First-principles data

[PBEsol] Al2InN3 (I-4m2) (remark: without LO-TO splitting): highest phonon wavenumber at q = 0 (without LO–TO splitting) = 716 1/cm
[PBEsol] FeInPbF6 (P3m1) (remark: without LO-TO splitting): highest phonon wavenumber at q = 0 (without LO–TO splitting) = 485 1/cm
[SevenNet-l3i5 (machine-learned potential)] Ag2CdSiSeTe3 (Cm) (remark: without LO-TO splitting): highest phonon wavenumber at q = 0 (without LO–TO splitting) = 346 1/cm
[MACE-MPA-0 (machine-learned potential)] Ge7C (Pm) (remark: without LO-TO splitting): highest phonon wavenumber at q = 0 (without LO–TO splitting) = 488 1/cm